Calculated properties

Within AM05, the Br_Te defect (12-fold site) in rhombohedral Pd₂₀Te₇ [#148] (1/14 substitution) is found to have an electronic density of states near the Fermi level (within about 0.4 eV) of 0.464 states/eV per atom.
Within r2SCAN+SOC, a neutral N interstitial in BaCaIr2N2 [P-4m2] (24-atom cell) (remark: doubtful) is found to have an electronic density of states near the Fermi level (within about 0.4 eV) of 0.337 states/eV per atom.
trigonal ordered Hf₁.₅Zr₁.₅CN₂ [#156] was studied in optB88-vdW, where its electronic density of states near the Fermi level (within about 0.4 eV) equals 0.268 states/eV per atom.
Within SCAN, A15 trivanadium silicide [#223] is found to have an electronic density of states near the Fermi level (within about 0.4 eV) of 1.184 states/eV per atom.
Within DFT (LDA), orthorhombic Mo₃ReS₆Se₂ [#25] is found to have an electronic density of states near the Fermi level (within about 0.4 eV) of 0.295 states/eV per atom.
Within EV93, rhombohedral Sc₂Fe₃Ir [#166] is found to have an electronic density of states near the Fermi level (within about 0.4 eV) of 0.740 states/eV per atom, a DOS spin polarization near EF of -7.23 % and a largest atomic spin magnetic moment of 2.170 μ_B.
Within GAM, the As_P defect in orthorhombic BaCu₂P₄ [#70] (1/24 substitution) is found to have an electronic density of states near the Fermi level (within about 0.4 eV) of 0.147 states/eV per atom.
The Eu_Sr defect (14-fold site) in hexagonal Sr₅Bi₃ [#193] (1/20 substitution) was studied in DFT-PBEsol, where its electronic density of states near the Fermi level (within about 0.4 eV) equals 0.432 states/eV per atom, its DOS spin polarization near EF equals 41.02 % and its largest atomic spin magnetic moment equals 6.954 μ_B.